{"compound": "(001) MnFe₂Ge₃ surface", "space_group": "Cmmm", "method": "the study of adsorption in BEEF-vdW (on RPBE's structures)", "BEEF-vdW ensemble standard deviation of the COOH adsorption energy [eV]": 0.21, "spread of the binding energy difference between adsorbed COOH and HCOO across the BEEF-vdW ensemble [eV]": 0.24, "BEEF-vdW ensemble standard deviation of the HCOO adsorption energy [eV]": 0.26}
{"compound": "(001) CaCu₂In surface", "space_group": "Pmma", "method": "the study of adsorption in BEEF-vdW (on RPBE's structures)", "BEEF-vdW ensemble standard deviation of the COOH adsorption energy [eV]": 0.31, "spread of the binding energy difference between adsorbed COOH and HCOO across the BEEF-vdW ensemble [eV]": 0.11, "BEEF-vdW ensemble standard deviation of the HCOO adsorption energy [eV]": 0.37}
{"compound": "(110) B2 TiCo surface", "method": "the study of adsorption in BEEF-vdW (on RPBE's structures)", "BEEF-vdW ensemble standard deviation of the COOH adsorption energy [eV]": 0.24, "spread of the binding energy difference between adsorbed COOH and HCOO across the BEEF-vdW ensemble [eV]": 0.22, "BEEF-vdW ensemble standard deviation of the HCOO adsorption energy [eV]": 0.33}